First-principles data

* Tc₂Os₃C (technetium osmium carbide) (P6₃/mmc, #194): r2SCAN theoretical density 16.95 g/cm³, formation energy ΔEcp relative to the most competing phases 233 meV atom⁻¹, crystal binding energy relative to isolated atoms 7.26 eV per atom, DOS(EF) 0.74 per eV per atom
* SiO₂ (P4₂/nmc, #137): r2SCAN theoretical density 3.09 g/cm³, formation energy ΔEcp relative to the most competing phases 132 meV atom⁻¹, crystal binding energy relative to isolated atoms 6.34 eV per atom; vs experimental value: SiO2 (phase not stated): density 2.6 g/cm³ (not fused silica), cohesive energy 433 kcal/mol
* Y₃ZrO (yttrium zirconium oxide) (Pm3̄m, #221): r2SCAN theoretical density 5.32 g/cm³, formation energy ΔEcp relative to the most competing phases 127 meV atom⁻¹, crystal binding energy relative to isolated atoms 5.34 eV per atom, DOS(EF) 0.73 per eV per atom
* Cu₃GeTa₂NbO₁₁ (C2/c, #15): r²SCAN+U theoretical density 7.40 g/cm³, formation energy ΔEcp relative to the most competing phases 22 meV atom⁻¹
* Li₂PdZn intermetallic (Fm3̄m, #225): r2SCAN theoretical density 5.77 g/cm³, crystal binding energy relative to isolated atoms 2.50 eV per atom, DOS(EF) 0.299 per eV per atom
* NaPt₂Si₂ (sodium platinum silicide) (I4/mmm, #139): LDA theoretical density 9.18 g/cm³, formation energy ΔEcp relative to the most competing phases 117 meV atom⁻¹, DOS(EF) 0.33 per eV per atom
* In₄AsSe (P3̄m1, #164): r2SCAN theoretical density 6.44 g/cm³, formation energy ΔEcp relative to the most competing phases 60 meV atom⁻¹, crystal binding energy relative to isolated atoms 2.80 eV per atom, DOS(EF) 0.26 per eV per atom
* MnSiN₂ (Pca2₁, #29): r2SCAN theoretical density 4.34 g/cm³, formation energy ΔEcp relative to the most competing phases -52 meV atom⁻¹, crystal binding energy relative to isolated atoms 5.41 eV per atom; vs experimental value: MnSiN2 (β-NaFeO2 type, Pna21): density 4.22 g/cm³ (directly measured, not X-ray)
* SrSb₃ (strontium antimonide) (C2/m, #12): r2SCAN theoretical density 5.70 g/cm³, formation energy ΔEcp relative to the most competing phases 0 meV atom⁻¹, DOS(EF) 0.14 per eV per atom
* RbKHfTaON₃ (Pbca, #61): r2SCAN theoretical density 5.85 g/cm³, formation energy ΔEcp relative to the most competing phases 65 meV atom⁻¹, crystal binding energy relative to isolated atoms 5.72 eV per atom
* W4Re3CN2 (P-6m2): r2SCAN theoretical density 18.20 g/cm³, formation energy ΔEcp relative to the most competing phases 116 meV atom⁻¹, crystal binding energy relative to isolated atoms 7.29 eV per atom, DOS(EF) 0.47 per eV per atom
* ordered Cs₀.₅K₀.₅I (Fd3̄m, #227): r²SCAN+rVV10 theoretical density 3.58 g/cm³, formation energy ΔEcp relative to the most competing phases 28 meV atom⁻¹, crystal binding energy relative to isolated atoms 2.87 eV per atom
* Al₄O₃(AsO₄)₂ (P1̄, #2): r²SCAN+D4 theoretical density 3.20 g/cm³, formation energy ΔEcp relative to the most competing phases 74 meV atom⁻¹
* BaFe2O4 (Cmc21): r²SCAN+U theoretical density 4.77 g/cm³, formation energy ΔEcp relative to the most competing phases -24 meV atom⁻¹; vs experimental value: density 4.806 g/cm³ (orthorhombic, X-ray density, XRD Rietveld refinement)
* Mn₃SnGe₂ (manganese tin germanide) (P6/mmm, #191): r2SCAN theoretical density 6.94 g/cm³, formation energy ΔEcp relative to the most competing phases 82 meV atom⁻¹, crystal binding energy relative to isolated atoms 3.52 eV per atom, DOS(EF) 0.44 per eV per atom
* ordered BiBr₂.₅Cl₀.₅ (Pm, #6): r²SCAN+rVV10 theoretical density 5.15 g/cm³, formation energy ΔEcp relative to the most competing phases 96 meV atom⁻¹, crystal binding energy relative to isolated atoms 2.49 eV per atom